Ag4In4(TeO4)(SeO4)7 (Cm), carriers: electrons / hybrid DFT (HSE06) / electron mass in HSE06, in the lightest direction 0.36 mₑ / electron mass in HSE06, in the heaviest direction 0.53 mₑ / assured density-of-states mass of the electrons in HSE06 0.43 mₑ / complexity factor of the electrons in HSE06 1 / assured complexity factor of the electrons in HSE06 1 / least vertical distance from the electrons' band to the next, near its edge, in HSE06 1.58 eV